Simulation summary

When HgZn4Se2Te3 in R3m (under uniaxial strain of +1.2% in the [11-20] direction) is calculated with DFT (r2SCAN), the strain-induced change in total energy is 0.732 meV atom⁻¹ and the uniaxial stress (tension positive) is 0.706 GPa.